Computed values

The point defect Ag_{Si} in beta-N4Si3 (charge -2, spin 1/2, about Cs symmetry, nucleus: N with 2 Si at 1.66 to 1.67 Å and 1 Ag at 2.04 Å, 2.04 Å from the atom with the most spin) was studied in PBEsol on HSE06 geometries, where its isotropic part of the nitrogen-14 hyperfine tensor equals 34.4 MHz, its ¹⁴N anisotropic hyperfine constant b (A∥ = a + 2b) equals 13.3 MHz, its e²Qq/h (¹⁴N) equals -2.75 MHz and its Voronoi spin population of the atom equals 0.269 electrons.
Within r2SCAN on r2SCAN+rVV10 geometries, a surface O atom (bonded to H and 2 Al; donating an H bond to O; 2.5 Å below the adsorbate-free surface's top heavy atom) beside the adsorbed product of the step O-H* + TiCl4 → O-TiCl3* + HCl on amorphous Al2O3 with 7.2 OH groups/nm² (adsorbed at a surface density of 0.90 × 10¹⁴ per cm²) (remark: one small patch, and a learned potential made the glass; the surface is metastable, as it has a lower form; the product may have lower forms) is found to have a Bader charge on O in the ground state of -1.57 e and a Bader charge of O with the core hole (hole charge included) of -0.92 e.
the protonolysis reaction MoO2(CH3O)Br(g) + CH3OH(g) → MoO2(CH3O)2(g) + HBr(g) was studied in transition-state theory with Eckart tunneling on CCSD(T)//ωB97X-D3(BJ) (remark: the same calculation in ωB97M-V missed its lab check on rates; its basis overbinds saddles with such heavy atoms, so the barrier is probably too low), where its common logarithm of the high-pressure limiting rate coefficient in cm³ molecule⁻¹ s⁻¹ at 100 °C equals -18.8, its common logarithm of the high-pressure limiting rate coefficient in cm³ molecule⁻¹ s⁻¹ at 200 °C equals -17.9, its common logarithm of the high-pressure limiting rate coefficient in cm³ molecule⁻¹ s⁻¹ at 300 °C equals -17.4 and its common logarithm of the high-pressure limiting rate coefficient in cm³ molecule⁻¹ s⁻¹ at 400 °C equals -16.9.
An O atom (bonded to 1 In, 1 Ga and 1 Zn; 3.11 Å from the defect) at an O vacancy holding two H (charge 0; as two H on metals; the missing O was bonded to 1 In, 2 Ga and 1 Zn; nearest metals Ga at 2.0 Å, Ga at 2.2 Å, In at 2.3 Å, Zn at 2.8 Å and Ga at 3.4 Å) in amorphous oxide with a metal composition of In:Ga:Zn = 2:3:1 was studied in DFT (r2SCAN) (remark: such values missed their lab check; a learned potential made the glass), where its nuclear quadrupole coupling constant C_Q of ¹⁷O equals 4.51 MHz and its EFG tensor asymmetry equals 0.14.
the gas-phase ligand exchange SnHCl + SiH4 → SnH2 + SiH3Cl was studied in transition-state theory with Eckart tunneling on r2SCAN-D4//ωB97X-D3(BJ) (remark: not checked against measurements), where its common logarithm of the high-pressure limiting rate coefficient in cm³ molecule⁻¹ s⁻¹ at 100 °C equals -21.2, its common logarithm of the high-pressure limiting rate coefficient in cm³ molecule⁻¹ s⁻¹ at 200 °C equals -19.4, its common logarithm of the high-pressure limiting rate coefficient in cm³ molecule⁻¹ s⁻¹ at 300 °C equals -18.3 and its common logarithm of the high-pressure limiting rate coefficient in cm³ molecule⁻¹ s⁻¹ at 400 °C equals -17.4.
the aqueous MoO2(OH)-OMoO2OH + F⁻ reaction (Mo–O cleavage, MoO3 cluster model) (with 1 additional explicit H₂O, etchant 1 mol/L, path beginning with the incoming ligand binding to the metal) was studied in ωB97M-V/C-PCM//B3LYP-D4 (remark: this method missed its lab check; the metal has fewer neighbors than in many solids, so may react far more easily than its film; the metal may hold too few waters; with so few waters the barrier may be far off; ωB97M-V's barriers on metals are below measured ones; forms with a further bridge, which can be much lower, were left out), where its overall free-energy barrier ΔG‡ (25 °C, largest climb from the reactants or any earlier minimum) equals 42.4 kJ mol⁻¹ and its log10 of the Eyring rate constant per bond (s⁻¹) at 25 °C and 1 M etchant equals 5.4.
Within r2SCAN+rVV10, an AP-stacked CdI2-type ZnCl2-on-PtS2 bilayer in the AbC AcB registry (stacking notation starts at the bottom, capitals mark anions, common in-plane lattice imposed on the layers) (remark: not checked against measurements) is found to have an interlayer distance between facing atomic planes of 3.096 Å, a ΔV (top vacuum − bottom vacuum) of 181.6 mV, a LB mode frequency (rigid-layer approximation) of 31.3 1/cm and a 2D electron density lost by the bottom layer to the top layer of -4.90 ×10¹² cm⁻².
Within optB86b-vdW, a bilayer of GaSe-type GaInTe2 (Te-Ga-In-Te from the bottom) on GaSe-type GaInTe2 (Te-In-Ga-Te from the bottom) sliding from AbbA BccB to AbbA CaaC stacking (atomic planes listed from the bottom, A/B/C for anions and a/b/c for cations) (remark: the same calculation in r2SCAN+rVV10 missed its lab check; sensitive to the choice of valence shells) is found to have a width of a shear domain wall in the Frenkel–Kontorova model of 3.32 nm.